First-principles data

compound  symmetry  case  method  magnetic moment [μB/atom]
potassium uranium copper sulfide (KUCuS3)  Cmcm  under uniaxial strain of +1% in the [001] direction  DFT (PBEsol)  0.33